DFT results

| formula | space group | case | theory | result |
|---|---|---|---|---|
| BaCu2O3 | Cmmm | neutral O vacancy (3-fold site), 36 atoms per supercell | SOGGA11 | density of electronic states g(E) within roughly 0.4 eV on either side of the Fermi level 0.301 states/eV per atom |
| LaVNiP2 | I-4m2 | neutral P vacancy, 25 atoms per supercell | DFT (PBEsol) | density of electronic states g(E) within roughly 0.4 eV on either side of the Fermi level 0.840 states/eV per atom; spin polarization around the Fermi energy 9.21 %; total magnetization of the cell 6.705 μ_B; largest atomic spin magnetic moment 1.365 μ_B |
| HfZr3Fe4Cu2 | P1 | - | r2SCAN+rVV10 | density of electronic states g(E) within roughly 0.4 eV on either side of the Fermi level 0.991 states/eV per atom; mixing energy relative to Zr2Fe2Cu and Hf2Fe2Cu in the C2/c structure 0.782 meV/atom |
| MgNi6Ga8 | R-3 | neutral Ni interstitial, 30-atom cell | DFT (PBEsol) | density of electronic states g(E) within roughly 0.4 eV on either side of the Fermi level 0.359 states/eV per atom |
| Pd7InGe2 | Fmmm | As substituting for Ge, 1 in 6 | DFT (r2SCAN) | density of electronic states g(E) within roughly 0.4 eV on either side of the Fermi level 0.317 states/eV per atom |
| CuAl4 | I4/mmm | Ge substituting for Al (next to 8 Al and 4 Cu), 25% Ge | WC | density of electronic states g(E) within roughly 0.4 eV on either side of the Fermi level 0.392 states/eV per atom |
| YFe2Ga2C | P4/mmm | La-for-Y substitution, 1 in every 4 substituted | OFR2 | density of electronic states g(E) within roughly 0.4 eV on either side of the Fermi level 0.638 states/eV per atom |
| CaAgCu4 | I-4m2 | - | TM | density of electronic states g(E) within roughly 0.4 eV on either side of the Fermi level 0.429 states/eV per atom |